DFT results

| crystal | system | method | remark | result |
|---|---|---|---|---|
| free-standing (111) slab of monoclinic (P21/c) HfO2 with 5 cation layers | 2 F in place of one O, substitution density 2 per 49 Å² on each surface | one-shot HSE06 on r²SCAN+rVV10 orbitals and geometries | not checked against measurements; the k-mesh can miss a band edge | IP (average of both sides) 9.31 eV; electron affinity referenced to the mean vacuum level of the two surfaces 3.36 eV; theoretical Eg (counting any surface states) 6.0 eV |
| free-standing Hf0.5Zr0.5O2 slab (parent phase: tetragonal P42/nmc, orientation: (112), cation layers: 8) | 3.6 × 3.6 × 5.2 Å cell setting, Hf/Zr ordered in alternate layers, 3 O removed per 37 Å² of each surface and 2 F added per atom removed | one-shot HSE06 on r²SCAN+rVV10 orbitals and geometries | not checked against measurements; the film left that phase as it relaxed, and what it became depends on the search; the k-mesh can miss a band edge | IP (average of both sides) 10.54 eV; electron affinity referenced to the mean vacuum level of the two surfaces 4.45 eV; theoretical Eg (counting any surface states) 6.1 eV |
| freestanding (111)-oriented ZrO2 thin film 3 cation layers thick, cut from the ferroelectric orthorhombic Pca2_1 phase | polar axis along c, clean surfaces | r²SCAN+rVV10 | not checked against measurements; the k-mesh can miss a band edge | ionisation potential at the positive polar surface 6.41 eV; ionization energy of the negative polar surface 7.18 eV; P+ surface electron affinity 2.70 eV; EA of the negatively polarized surface 3.47 eV; theoretical Eg (counting any surface states) 3.7 eV |
| free-standing (0001) film of 5 cation layers cut from layered hexagonal (P63/mmc) GaN | hkl relative to a 3.3 Å × 3.3 Å × 4.7 Å cell, unpassivated | HSE06 on r²SCAN+rVV10 geometries | not checked against measurements; the k-mesh can miss a band edge | IP (average of both sides) 5.69 eV; electron affinity referenced to the mean vacuum level of the two surfaces 2.76 eV; theoretical Eg (counting any surface states) 2.9 eV |
| free-standing TiO2 in the rutile structure (P42/mnm, (101) slab, thickness = 5 cation layers) | before adsorption | HSE06 on r²SCAN+rVV10 geometries | not checked against measurements; the k-mesh can miss a band edge | IP (average of both sides) 7.62 eV; electron affinity referenced to the mean vacuum level of the two surfaces 4.07 eV; theoretical Eg (counting any surface states) 3.5 eV |